Fe2SnBr6Cl2 (P-3); r2SCAN+U+rVV10; V/N: 34.4 Å³ per atom
NaLiRuF6 (C2/c); r2SCAN; V/N: 12.5 Å³ per atom